Calculated properties

formula  symmetry  case  method  remark  result
wurtzite ZnO  P63mc  Cr on Zn's site, net spin 2 μB at charge +2 and 3 μB at charge +1  HSE06 + one-dimensional multiphonon theory  from an extrapolated curve; other routes probably dominate; such values missed their lab check badly, and real capture can be far faster  direct multiphonon capture cross-section at 300 K (electron capture at charge +2) 2.7e-16 cm²; direct multiphonon capture cross-section at 150 K (electron capture at charge +2) 5.7e-16 cm²; direct multiphonon capture cross-section at 450 K (electron capture at charge +2) 1.6e-16 cm²; direct multiphonon capture coefficient at 300 K (electron capture at charge +2) 6.3e-09 cm³/s; activation energy of the capture cross-section near 300 K (electron capture at charge +2) -0.03 eV
ZrHfO$_{4}$  Pc, no. 7  W$_\text{Hf}$–V$_\text{O}$ center, polar orthorhombic phase, Hf and Zr in alternate (001) planes, charge 0, spin 1, on the O site with 2 Hf and 2 Zr at a mean 2.19 Å, about C1 symmetry, nucleus: Zr with 7 O at 2.04 to 2.29 Å, 3.46 Å from the atom with the most spin  DD-PBE0 on HSE06 geometries  hardly checked against measurements for such a metal; the isotropic part is numerically unsure by about 3 MHz; the isotropic part lacks core polarization  isotropic ⁹¹Zr hyperfine coupling a -5.62 MHz
gas-phase insertion reaction of SiF$_{2}$ with RhH(CO)$_{4}$ giving Rh(SiHF$_{2}$)(CO)$_{4}$  -  -  PW6B95-D3(BJ)//ωB97X-D3(BJ)  the same calculation in ωB97M-V missed its lab check on activation energies  activation enthalpy at 298 K (from separated reactants, singlet path) 75.8 kJ/mol
amorphous 1:1:4 indium-gallium-zinc oxide  -  Zn atom (with a share of the trapped electrons; neighbours O at 2.00, 2.01 and 2.03 Å; nearest metal Zn at 2.61 Å; 1.9 Å from the defect) at an O vacancy (charge 0; the missing O was bonded to 4 Zn; nearest metals Zn at 1.6 Å, Zn at 1.9 Å, Zn at 1.9 Å, Zn at 3.0 Å and In at 3.6 Å)  r²SCAN  such values missed their lab check; a learned potential made the glass  quadrupole coupling C_Q of ⁶⁷Zn 16.9 MHz; field-gradient asymmetry η 0.42
TiSi$_{2}$  Cmcm, no. 63  rhenium diffusion via vacancies, Ti-site substitution plus Ti vacancy, a < c < b cell convention  r²SCAN  this method missed its lab check; an upper bound  activation energy of diffusion at a fixed vacancy concentration 4.58 eV
ScAl7N8  Cm  Pd on Al's site, an ordered alloy, on the 2a site with 4 N neighbours at a mean 1.91 Å  r2SCAN with HSE06 band edges  such peaks were too low in GaN  emission peak if radiative (electron capture at charge 0) 1.97 eV
N diffusion along the Rh Σ5(001) twist GB (fcc)  -  -  r²SCAN  this method missed its lab check  migration barrier of the interstitial N (along [310]) 1.18 eV; migration barrier of the interstitial N (along [-130]) 1.03 eV
NiCp(NO) adsorbed on Ni/Si-terminated NiSi(111) precovered with 5.2 CH3 per nm²  -  1.16 nm² surface supercell  rev-vdW-DF2  this method missed its lab check on clean surfaces; the layer rearranges into a higher form than its reference, and a lower one may exist; an adsorbed state may be short-lived  adsorption energy (negative if bound) -0.83 eV; change in adsorption energy from the clean surface (positive if weaker) 1.94 eV
palladium at the coincidence-lattice interface of ruthenium (0001) with the titanium-terminated (111) face of TiN  -  A = 1.01 nm² per solute, coincidence lattice of 16:13 surface meshes, azimuthal rotation 13.9°, TiN strained by 0.3% and 0.3%  RPBE  the same calculation in r2SCAN missed its lab check; an idealized interface, with no sites tried inside the TiN; the conductor would break within itself first  Rice-Wang change in the work of separation per solute atom (negative if embrittling) (solute on the Ru fracture surface) -0.26 eV
aqueous cleavage of the Si-Si bond of SiH-Si at a corner of a ten-atom cage cut from silicon and capped with H, as on a (111) face (a cluster model of silicon) by acid hydrolysis with H3O⁺  -  cluster + 3 explicit waters, 1 mol dm⁻³ etchant, competing non-lowest path, dissociative  ωB97M-V/C-PCM//B3LYP-D4  this method missed its lab check; rough, as a constrained structure stands in for a saddle; probably too high, as the hydronium must stay beside the bond  Gibbs energy barrier at 25 °C (largest rise from the reactants or any minimum reached first) 212.5 kJ/mol
homogeneous gas-phase protolytic reaction between SiCl$_{4}$ and CH$_{3}$CH$_{2}$OH producing SiCl$_{3}$OCH$_{2}$CH$_{3}$ and HCl  -  -  ωB97X-D3(BJ)  -  reaction entropy at 298 K and 1 bar -6.1 J/(mol K); zero-point contribution to the reaction enthalpy -9.2 kJ/mol
splitting of SiH$_{2}$(CH$_{3}$)$_{2}$* into co-products SiH$_{2}$CH$_{3}$* and CH$_{3}$* on the (111) face of nickel  -  -  optB88-vdW//rev-vdW-DF2  the same calculation in rev-vdW-DF2 missed its lab check; the path may rise further; it probably has a faster way to split; only an estimate, as no saddle converged; further bonds break past the saddle  activation barrier from the adsorbed reactant 0.04 eV; energy of the transition state relative to the gas-phase reactant -0.37 eV
amorphous In-Zn oxide (In:Zn = 1:5)  -  Zn atom (bonded to 4 O; to 5 O without the defect; 2.55 Å from the defect) at interstitial H (charge -1; as a hydroxyl; nearest metals Zn at 2.5 Å, Zn at 2.5 Å, Zn at 2.6 Å, Zn at 2.7 Å and In at 2.9 Å)  r²SCAN  such values missed their lab check; a learned potential made the glass; it may ionize in a larger cell; metals trap two of the electrons, and in HSE06 such forms are almost never as stable as charge +1; includes a lasting rearrangement of the glass  quadrupole coupling C_Q of ⁶⁷Zn 33.8 MHz; field-gradient asymmetry η 0.63
a single Cu adatom at a B step (with a triangular microfacet) of Mg(0001)  -  -  r2SCAN+rVV10  this method missed its lab check on barriers; the adatom is metastable, as it's lower once it enters or rearranges the surface  hopping barrier on the upper terrace 0.028 eV; hopping barrier along the step's foot 0.255 eV; barrier for descending the step by a hop, from its upper edge 0.403 eV; Ehrlich-Schwoebel barrier by a hop (descent saddle less terrace saddle) 0.269 eV; barrier for descending the step by exchange, from its upper edge 0.003 eV; Ehrlich-Schwoebel barrier by exchange (descent saddle less terrace saddle) -0.131 eV
AlTa$_{2}$C  P6$_{3}$/mmc, no. 194  lanthanum diffusion via vacancies, substitutional on the Al site, paired with V_Al  PBEsol on r2SCAN geometries  not checked against measurements; an upper bound; activation energies built on it missed their lab check  migration barrier (within the (001) plane) 0.88 eV; top of the highest hop in which the guest moves (above the lowest guest-vacancy pair) 0.04 eV
TiN  Fm$\bar{3}$m, no. 225  free-standing 1.58 nm diameter [110] nanowire, wire stoichiometry Ti$_{31}$N$_{31}$, 62 atoms in the 1D unit cell  r²SCAN  magnetic here, unlike the bulk, perhaps spuriously  mean change in bond length on relaxing from the ideal cut -1.0 %; largest distance between nuclei across the wire 15.2 Å
GaAs  F-43m  interstitial Zn at the As core of the Lomer edge dislocation, Burgers vector 1/2⟨110⟩, line along ⟨110⟩, glide plane (001), core structure: 5/7 ring, one defect per 16.0 Å of line  r²SCAN  not checked against measurements; the crystal between the cell's cores is strongly sheared  transition level above the bulk valence band (+2/0, in the bulk) 0.55 eV
gaseous Mo(cod)(CO)  -  name: carbonyl(1,5-cyclooctadiene)molybdenum  G0W0@ωB97X-D3(BJ)//ωB97X-D3(BJ)  not checked against measurements  binding energy of occupied level 19 (counted from the highest, with levels of like energy grouped) 18.0 eV; binding energy of occupied level 20 (counted from the highest, with levels of like energy grouped) 19.3 eV; binding energy of occupied level 21 (counted from the highest, with levels of like energy grouped) 21.6 eV; binding energy of occupied level 22 (counted from the highest, with levels of like energy grouped) 24.1 eV; binding energy of occupied level 23 (counted from the highest, with levels of like energy grouped) 25.6 eV; binding energy of occupied level 24 (counted from the highest, with levels of like energy grouped) 32.8 eV
hydroxylated α-cristobalite SiO$_{2}$(101) (single silanols, 4.9 OH/nm²)  -  C atom (in C6H19HfInN3O2; bonded to 3 H and N; 1.3 Å above the adsorbate-free surface's top heavy atom) of the adsorbed product of the step In-O-H* + Hf(NMe2)4 → In-O-Hf(NMe2)3* + HNMe2 (earlier: InMe3 binds at O-H and loses Me as CH4, then H2O replaces the grafted group's Me with OH, releasing CH4 (twice)), at a coverage of 0.61/nm²  HSE06 ΔSCF on r2SCAN+rVV10 geometries  not checked against measurements; the product may have lower forms  core-level C 1s binding-energy shift (relative to C bonded to 3 H and N in gaseous Hf(NMe2)4, a mean over 8 such atoms) -0.02 eV
CH$_{3}$CH(CH$_{3}$)OH on C$_{6}$H$_{6}$-precovered Mo(110) (1.7 C$_{6}$H$_{6}$/nm²)  -  1.75 nm² surface supercell  optB88-vdW//rev-vdW-DF2  the same calculation in rev-vdW-DF2 missed its lab check on clean surfaces  adsorption energy (negative if bound) -0.93 eV
N_ad on NiAl(110) (mixed Al/Ni termination)  -  7 N adatoms per cell (10.0 nm⁻²), the most weakly bound one in its preferred site while the rest remain adsorbed  rev-vdW-DF2  the layer reconstructs the surface, and other reconstructions may be lower; metastable, as a structure with a displaced host atom lies over 1 eV lower  vibrational frequency of N in the fixed host (lowest of three modes) 289 cm⁻¹; vibrational frequency of N in the fixed host (middle of three modes) 354 cm⁻¹; vibrational frequency of N in the fixed host (highest of three modes) 859 cm⁻¹
a free-standing (111) film of 6 cation layers cut from monoclinic (P21/c) HfO2  -  bare, doped with 2 N for O and 1 O vacancy per 49 Å² cell, dopants in the second cation layer  r2SCAN+rVV10  not checked against measurements; includes a lasting rearrangement of the host; includes a move of the O vacancy to the surface  solution energy (taking up NH3 and giving off H2O) 3.015 eV per N; change on doping in the vacuum-level step (face near the dopants minus far face) -0.78 eV
aqueous-phase H$_{2}$PO$_{4}$⁻ attack cleaving the B–O linkage of a B(OH)F-OSi(OH)$_{3}$ cluster representing borosilicate glass  -  3 additional explicit water molecules, 1 M etchant, associative pathway, not the lowest path found  r2SCAN-D4/SMD//B3LYP-D4  this method missed its lab check; rough, as a constrained structure stands in for a saddle  Gibbs energy barrier at 25 °C (largest rise from the reactants or any minimum reached first) 40.5 kJ/mol
AlTi$_{2}$C  P6$_{3}$/mmc, no. 194  Ga$_\text{Al}$ center  r²SCAN  -  Bader charge of Ga -1.14 e; magnetic moment of Ga 0 μB; relaxation volume -0.8 Å³; shortest Ga-Ti distance 2.87 Å; shortest Ga-Al distance 3.07 Å
a-InGaZnO$_{4}$ surface at a coverage of 6.9 OH/nm²  -  band of the Al-O stretch of O bonded to Al and two Zn (mixed with the skeletal bend at Zn bonded to four O; one mode per cell) at the reacting site before the step O-AlCl2* + H2O → O-AlCl(OH)* + HCl (earlier: AlCl3 monomer binds at O-H and loses Cl as HCl), 1.2 nm² supercell  rev-vdW-DF2  not checked against measurements; one small patch, and a learned potential made the glass  infrared intensity (per cell, field normal to the surface) 51 km/mol
monoclinic ZrO$_{2}$  P2$_{1}$/c, no. 14  F$_\text{O}$–N$_\text{O}$ center, charge -1, spin 1/2, on the O site with 4 Zr at a mean 2.21 Å and the O site with 3 Zr at a mean 2.09 Å, about C1 symmetry, nucleus: O with 4 Zr at 2.14 to 2.27 Å, 3.87 Å from the atom with the most spin  r2SCAN on HSE06 geometries  -  quadrupole coupling eQVzz/h of ¹⁷O -0.61 MHz; net spin on the atom (in its Voronoi cell) 0.034 electrons
the gas-phase dissociative electron attachment e⁻ + HfCl4(NCMe) → HfCl3(NCMe)⁻ + Cl  -  NCMe: acetonitrile  PBE0-D3(BJ)//ωB97X-D3(BJ)  not checked against measurements  thermochemical threshold energy at 0 K 1.82 eV
aqueous cleavage of the Si-Sb bond of SiH2(OH)-SbH2 (a cluster model of antimony-doped silicon) by OH⁻ with N(CH3)4⁺  -  extra explicit H2O: 3, etchant: 1 mol/L, preassociated, pathway: direct, no adduct  ωB97M-V/SMD//B3LYP-D4  this method missed its lab check  Gibbs energy of the reactant complex relative to the separated reactants (25 °C) -17.5 kJ/mol; Gibbs energy of the first transition state relative to the separated reactants (Si-O forms, Si-Sb breaks and 2 H transfers, 25 °C) 39.2 kJ/mol; Gibbs energy of the intermediate relative to the separated reactants (with the bond broken and a new group on the center, 25 °C) -56.5 kJ/mol; Gibbs energy of the second transition state relative to the separated reactants (H transfer, 25 °C) -29.5 kJ/mol; Gibbs energy of the product complex relative to the separated reactants (25 °C) -84.7 kJ/mol
MoSi$_{2}$  I4/mmm, no. 139  free-standing 2.04 nm diameter [100] nanowire, wire stoichiometry Mo$_{26}$Si$_{52}$, 78 atoms in the 1D unit cell  PBEsol on rescaled r2SCAN geometries  functionals differ widely on its moments; its moments gain little, and may vanish with more k-points  density of states at the Fermi level 0.461 states/(eV atom)
ZnO (P63mc) with As on 6.25% of the Zn sites (2.6×10²¹ cm⁻³)  -  periodic array of neutral dopants, at the undoped r2SCAN lattice, site symmetry m, no spin-orbit coupling  r²SCAN  not checked against measurements  Fermi level above the conduction band edge (undoped host with as many electrons in rigid bands) 1.769 eV; density of states at the Fermi level (undoped host with as many electrons in rigid bands) 3.3e+21 per eV per cm³
reduction of aqueous [TiF$_{3}$(OH)(H$_{2}$O)$_{2}$] by one electron and one H⁺ to give [TiF$_{3}$(H$_{2}$O)$_{3}$]  -  -  r2SCAN-D4/SMD//B3LYP-D4 with 12 explicit outer waters  the method's mean absolute error on like measurements is 0.30 V  standard reduction potential vs SHE -0.48 V
α-Ga$_{2}$O$_{3}$ (R-3c) doped with Nb on 1.56% of the Ga sites (6.5×10²⁰ cm⁻³)  -  neutral dopants on a regular lattice, r2SCAN cell of the dopant-free crystal, SOC off  r²SCAN  the same calculation in HSE06 missed its lab check; dopant states pin the Fermi level, so the carrier count is an estimate  Fermi level above the valence band edge 3.949 eV